When Sc4TaN5 [Immm] is calculated with r2SCAN+rVV10, the density is 6.51 g/cm³, the energy above competing phases is 36 meV/atom, the cohesive energy is 7.01 eV/atom and the states at Fermi level is 0.17 per eV per atom.

When monoclinic CaBi4O9 [P2/c] is calculated with r2SCAN meta-GGA, the density is 8.22 g/cm³, the energy above competing phases is 25 meV/atom and the cohesive energy is 4.01 eV/atom.

We ran HSE06+D3 on hexagonal CrW7S16 [P-6m2] and found that its density is 7.69 g/cm³ and its energy above competing phases is 65 meV/atom.

When orthorhombic ZrNbB2 [Amm2] is calculated with r2SCAN meta-GGA, the density is 6.86 g/cm³, the cohesive energy is 6.91 eV/atom and the states at Fermi level is 0.347 per eV per atom.

When tetragonal Ag23Cu(PO4)8 [I-4] is calculated with r2SCANh, the density is 6.37 g/cm³ and the energy above competing phases is 20 meV/atom.

We ran r2SCAN+rVV10 on rhombohedral PbGe2I6 [R-3m] and found that its density is 5.47 g/cm³, its energy above competing phases is 12 meV/atom and its cohesive energy is 2.65 eV/atom.

When hexagonal Yb3Ge5 [P-62m] is calculated with r2SCAN meta-GGA, the density is 8.56 g/cm³, the energy above competing phases is -14 meV/atom, the cohesive energy is 3.84 eV/atom and the states at Fermi level is 0.68 per eV per atom. Experiment gives it a density of 8.77 g/cm³ (Th3Pd5 type, X-ray diffraction).

When orthorhombic TbAgAl2 [Cmcm] is calculated with r2SCAN meta-GGA, the density is 6.75 g/cm³, the energy above competing phases is 40 meV/atom and the states at Fermi level is 0.40 per eV per atom.

When monoclinic NiPd3Si4 [P21/m] is calculated with r2SCAN meta-GGA, the density is 7.22 g/cm³, the energy above competing phases is 36 meV/atom, the cohesive energy is 4.93 eV/atom and the states at Fermi level is 0.27 per eV per atom.

When monoclinic Na3Fe5O9 [C2/c] is calculated with r2SCAN+U+rVV10, the density is 3.85 g/cm³ and the energy above competing phases is 30 meV/atom.

When triclinic WPd72Si23 [P1] is calculated with r2SCAN meta-GGA, the density is 10.07 g/cm³, the energy above competing phases is 20 meV/atom, the cohesive energy is 4.84 eV/atom and the states at Fermi level is 0.25 per eV per atom.

When triclinic PdIn24As7Se48 [P1] is calculated with r2SCAN+rVV10, the density is 5.48 g/cm³, the energy above competing phases is 45 meV/atom and the cohesive energy is 3.24 eV/atom.

We ran r2SCAN+rVV10 on rhombohedral Ba2Hf7O16 [R-3] and found that its density is 9.22 g/cm³, its energy above competing phases is 49 meV/atom and its cohesive energy is 7.63 eV/atom.

When orthorhombic Mg2CdO3 [Immm] is calculated with r2SCAN meta-GGA, the density is 5.41 g/cm³, the energy above competing phases is 84 meV/atom and the cohesive energy is 4.49 eV/atom.

When tetragonal LiNi2Ga [I4/mmm] is calculated with r2SCAN meta-GGA, the density is 7.23 g/cm³, the energy above competing phases is -20 meV/atom, the cohesive energy is 3.73 eV/atom and the states at Fermi level is 0.29 per eV per atom.

When monoclinic SmMoO4Cl [C2/m] is calculated with r2SCAN+rVV10, the density is 4.57 g/cm³ and the energy above competing phases is -7 meV/atom.

When monoclinic KGaGeS4 [P21] is calculated with r2SCAN meta-GGA, the density is 2.72 g/cm³, the energy above competing phases is -11 meV/atom and the cohesive energy is 3.67 eV/atom.

When LaHfSbO6 [P312] is calculated with r2SCAN meta-GGA, the density is 6.84 g/cm³, the energy above competing phases is 37 meV/atom and the cohesive energy is 6.27 eV/atom.

When cubic FeCo7 [Im-3m] is calculated with DFT (PBEsol), the density is 9.12 g/cm³, the energy above competing phases is 88 meV/atom and the states at Fermi level is 1.45 per eV per atom.

When Zr4CuSi [P4/mcc] is calculated with r2SCAN meta-GGA, the density is 6.55 g/cm³, the energy above competing phases is 38 meV/atom, the cohesive energy is 5.66 eV/atom and the states at Fermi level is 1.00 per eV per atom.

When zircon lutetium orthovanadate is calculated with r2SCAN meta-GGA, the density is 6.30 g/cm³, the energy above competing phases is -196 meV/atom and the cohesive energy is 6.64 eV/atom. In experiments on it, the density is 6.23 g/cm³ (zircon type).

When rhombohedral TbB [R-3m] is calculated with r2SCAN+rVV10, the density is 8.28 g/cm³, the energy above competing phases is 32 meV/atom and the states at Fermi level is 0.62 per eV per atom.

We ran r2SCAN meta-GGA on monoclinic Y2Fe2Si2B [C2/m] and found that its density is 5.28 g/cm³, its energy above competing phases is 46 meV/atom, its cohesive energy is 5.30 eV/atom and its states at Fermi level is 0.34 per eV per atom.

We ran r2SCAN meta-GGA on hexagonal Sc3GeN2 [P63/mmc] and found that its density is 4.66 g/cm³, its energy above competing phases is 47 meV/atom, its cohesive energy is 5.95 eV/atom and its states at Fermi level is 0.18 per eV per atom.